| Compound | Symmetry | Theory | Remark | Minimum optical phonon frequency ω_min at the Γ point (imaginary modes negative) [cm⁻¹] |
|---|---|---|---|---|
| CdPbF6 | #148 | hybrid DFT (HSE06) | doubtful: it relaxed to a cell whose proportions differ from the given one's by over 8% | 69.75 |